Simulation summary

Task: estimate the r2SCAN meta-GGA result for AgAuPbO₂ (C2/c).
Answer: static dielectric constant 13.6

Q: What does r2SCAN+D3(BJ)-ATM give for Sn₂OFBr (Cmme) (remark: without LO-TO splitting)?
A: The ω_max(Γ) is 429 cm^-1.